Calculated properties

PBEsol+D3(BJ) run on InNa2Pb [F-43m] finished: formation energy = -0.1 eV per atom
PBEsol run on Al2AsSb [P-4m2] finished: volume = 26 Å³ per atom
SCAN run on GePd3Si2Ti3 [P-62m], -3.6% biaxial strain in the (0001) plane, other dimensions held finished: density of states within about 0.2 eV of the Fermi level = 0.478 states/eV per atom
r²SCAN run on CdGeIn2O6 [P-6m2] finished: lattice constant a = 3.483 Å, lattice constant c = 12.41 Å, density = 6.500 g/cm³, mean distance to the nearest neighbour = 1.985 Å
PW91 run on Cu12GeSiSn2 [Fmm2], -3% biaxial strain in the (010) plane, other dimensions held finished: density of states within about 0.4 eV of the Fermi level = 0.244 states/eV per atom
LDA run on MgSnS2, sheet, +2% uniaxial strain along a shortest lattice vector (remark: doubtful) finished: electron affinity = 4.7 eV
PBE+D3(BJ) run on HfSeTe [P-6m2] finished: formation energy = -0.9 eV per atom
PBE+U run on Cs4NiGe2O7 [P-1] finished: net magnetic moment = 0.0 μB per atom